Task: estimate the r2SCAN+rVV10 result for rhombohedral BiInTeSe2 (#160).
Answer: magnetic moment 0.00 μ_B/atom

Q: What does r2SCAN+rVV10 give for LiCuO2 (C2/m)?
A: The calculated density is 4.66 g/cm^3, the formation energy with respect to competing phases is 30 meV atom⁻¹ and the cohesive energy is 4.15 eV/atom.

Task: estimate the PBEsol result for YAl2 (P63/mmc).
Answer: average volume per atom 19.9 Å^3/atom

Q: What does HSE06 give for orthorhombic Y2TiO5 (#62)?
A: The calculated E_g is 5.26 eV.

Task: estimate the r2SCAN+rVV10 result for monoclinic Li2Si6O13 (#9).
Answer: total (electronic + ionic) dielectric constant 4.1

Q: What does r2SCAN+rVV10 give for ilmenite-type lithium tantalate (#148)?
A: The magnetic moment is 0.00 μ_B/atom.

Task: estimate the r2SCAN result for tetragonal NaLiRa2F6 (#123).
Answer: high-frequency dielectric constant 2.48, lowest optical phonon frequency at Γ 48 1/cm, wavenumber of the highest vibrational mode at the Brillouin zone center with TO–LO splitting 550 1/cm and average frequency of the IR-active modes 101 1/cm

Q: What does r2SCAN+rVV10 give for tetragonal TiSnTe (#129)?
A: The formation energy per atom is -0.49 eV/atom.

Q: What does HSE06 give for orthorhombic Cs2Pd3Se4 (#69)?
A: The calculated E_g is 1.81 eV.

Q: What does r2SCAN+rVV10 give for tetragonal Bi2TeO4Br2 (#139)?
A: The lowest optical phonon frequency at Γ is -227 1/cm and the wavenumber of the highest vibrational mode at the Brillouin zone center with TO–LO splitting is 538 1/cm.

Task: estimate the r2SCAN+rVV10 result for Na2GeSeCl2 (Pmn21).
Answer: formation energy per atom -1.46 eV/atom

Task: estimate the r2SCAN+rVV10, averaged at 300 K result for trigonal LaMgAsI2 (#156).
Answer: mean hole effective mass m_h* 1.22 m₀